Computed values

Task: estimate the rev-vdW-DF2 result for antimony at the silicon position (Sb_Si) in BaIr4Si4 (barium iridium silicide) (I4/m, No. 87) (1/12 substitution) (remark: doubtful: it includes the strain energy of another functional's geometry).
Answer: substitution energy E_sub 2.10 eV

Task: estimate the r2SCAN result for calcium at the scandium position (Ca_Sc) in 2H-CuO2Sc (P63/mmc, No. 194) (1/8 substitution).
Answer: unit-cell parameter a 3.246 Å, c lattice constant 11.37 Å, ⟨dNN⟩ (dopant site, 6-fold coordination) 2.274 Å and ΔV_atom/V_atom 2.048 %

Task: estimate the BEEF-vdW result for ScHfCoCu (F-43m).
Answer: electronic density of states near the Fermi level (within about 0.4 eV) 0.770 states/eV per atom, spin polarisation in the vicinity of the Fermi level -1.00 % and highest spin moment of any atom 0.294 μB

Task: estimate the HSE06 result for the (100) surface of KNa2VO4 (I-42m) (5.7 Å film).
Answer: ionisation energy 6.64 eV